WC predicts that tetragonal ordered Cd0.2Mg0.8S0.8Se0.2 [I-4m2] (remark: doubtful: it includes the strain energy of another functional's geometry) has a formation energy of -1.23 eV/atom.

AM05 predicts that tetragonal BeZn4S5 [I-4m2] has a formation energy of -0.78 eV/atom.

r2SCAN+D3(BJ)-ATM gives orthorhombic ordered Mg0.5Cd0.25Zn0.25Se0.75S0.25 [Amm2] (remark: doubtful: it includes the strain energy of another functional's geometry) a formation energy of -1.16 eV/atom.

PBEsol predicts that tetragonal MgAl2Se4 [I-4] has a formation energy of -0.95 eV/atom.

r2SCAN gives CuAu2AsTe4 [I-42m] a formation energy of 0.01 eV/atom.

r2SCAN predicts that Cs3F2Cl [P-3m1] has a formation energy of -2.64 eV/atom.

HSE06 gives NaAuC2 [P4/mmm] a formation energy of 0.22 eV/atom.

r2SCAN+D3(BJ)-ATM gives monoclinic ordered Ba0.2Sr0.4Ca0.4O [C2/m] (remark: doubtful: it includes the strain energy of another functional's geometry) a formation energy of -3.03 eV/atom.

MACE-MPA-0 (machine-learned potential) gives triclinic Zn4Hf3SnO12 [P-1] a formation energy of -2.47 eV/atom.

r2SCAN predicts that trigonal ScGa4AlSb6 [P3m1] has a formation energy of -0.28 eV/atom.

MACE-MPA-0 (machine-learned potential) gives hexagonal AuCu6Ge [P-6m2] a formation energy of -0.02 eV/atom.

RPA@r2SCAN gives TiPtNiZn [I-4m2] a formation energy of -0.65 eV/atom.

PBEsol predicts that orthorhombic Ca2Al2Se5 [Ima2] has a formation energy of -1.29 eV/atom.

MACE-MPA-0 (machine-learned potential) gives tetragonal RbCuSe [I4/mmm] a formation energy of -0.65 eV/atom.

r2SCAN+rVV10 predicts that hexagonal NbCu2 [P6/mmm] has a formation energy of 0.01 eV/atom.

PET-OMAD-S (machine-learned potential) predicts that tetragonal KTlS2 [I4/mcm] has a formation energy of -0.64 eV/atom.

PBEsol predicts that cubic ordered Mg0.75Zn0.25Se [P-43m] has a formation energy of -1.06 eV/atom.

RPA@r2SCAN predicts that tetragonal CaCuO2 [P4/mmm] (remark: doubtful: it includes the strain energy of another functional's geometry) has a formation energy of -1.95 eV/atom.

HSE06+D3(BJ) gives trigonal HfZrSnSe6 [P312] a formation energy of -1.11 eV/atom.

optB88-vdW gives rhombohedral ordered CdS0.25Se0.5Te0.25 [R3m] (remark: doubtful: it includes the strain energy of another functional's geometry) a formation energy of -0.47 eV/atom.

SCAN+rVV10 gives AgAuSn2 [P4/mmm] a formation energy of 0.11 eV/atom.

PBEsol gives trigonal Sn6STe5 [P-3m1] a formation energy of -0.31 eV/atom.

MACE-MPA-0 (machine-learned potential) predicts that tetragonal ordered ZrIn0.5Al0.5 [I-4m2] has a formation energy of -0.33 eV/atom.

PBEsol gives rhombohedral K2LaTlI6 [R3] a formation energy of -1.48 eV/atom.